| formula | functional | remark | result |
|---|---|---|---|
| amorphous Te0.38Se0.35Si0.15Ge0.12 | r²SCAN+rVV10 | a learned potential made the glass | density 4.420 g/cm³; Young's modulus 14.3 GPa; mean coordination 2.57; mean bond length 2.479 Å; formation energy -0.151 eV/atom |
| amorphous SiNH (atomic ratio Si:N:H = 38:27:35, mass density 2.561 g cm⁻³) | r²SCAN with HSE06's shift | a learned potential made the glass; this method failed a lab check: refractive index | refractive index at 633 nm 2.532 |
| amorphous lanthanum scandium oxynitride (La0.5Sc0.5O1.39N0.073) | DFT-r2SCAN | a learned potential made the glass | static dielectric constant 23.3 |
| amorphous La60Hf40 oxide | DFT-r2SCAN | a learned potential made the glass | static dielectric constant 23.0 |